Compound & Case & Functional & Remark & SD of the complete ESR hyperfine pattern from In, Ga and H (13-site average) [mT] & Lowest root-mean-square width of the overall ESR hyperfine envelope from In, Ga and H nuclei among 13 sites [mT] & Maximum standard deviation of the full EPR spectrum due to In, Ga and H hyperfine coupling among 13 sites [mT] & SD (1σ) of the rms width of the whole EPR hyperfine pattern (In, Ga and H nuclei, 13 sites) [mT] \\
\hline
a-InGaZnO4 (cooling rate 3 K/ps) & interstitial H (charge 0; with a neutral H atom or a hole on O) & DFT (r2SCAN) & not checked against measurements; a learned potential made the glass; such forms are almost never the stable ones; most sites ionize in HSE06 & 18.8 & 14.7 & 31.6 & 4.4 \\